crystal & case & method & remark & stretched C-H bond length in the TS geometry (bond breaking) [Å] & modulus of the imaginary harmonic frequency of the transition structure on a rigid slab [cm⁻¹] & q_Bader(ads) at the TS [e] & ΔZPE‡ (forward) [eV] \\
\hline
loss of one H atom from adsorbed CH3OH to the Ir(111) surface, leaving CH2OH* and H*, at a chlorine precoverage of 7.8 atoms per nm² & 1.03 nm² cell & rev-vdW-DF2 & the barrier may be too high, as the path starts above the reactants' lowest state; the layer rearranges into a higher form than its reference, and a lower one may exist; the search may have missed a lower arrangement of the layer & 1.68 & 559 & 0.25 & -0.14 \\
surface reaction cyclo[CH2CH2CH2CH2CH2CH2CH2CH](ads) → cyclo[CH2CH2CH2CH2CH2CH2CHCH](ads) + H(ads) on Pt(111) & - & rev-vdW-DF2 & - & 1.50 & 711 & 0.26 & -0.10 \\